Computed values

## a Ge dangling bond (backed by two Si and one Ge) with N in place of the Ge near the interface of SiO2 on relaxed Si0.5Ge0.5(001), 0.5 Å into the Si0.5Ge0.5 from interface 2
hybrid DFT (HSE06) results
remark: one site in one model; one charge is only metastable; this method missed its lab check
E$_t$ − E$_v$ (0/-1), Si$_{0.5}$Ge$_{0.5}$: 0.94 eV
E$_t$ − E$_v$ (-1/-2), Si$_{0.5}$Ge$_{0.5}$: 0.96 eV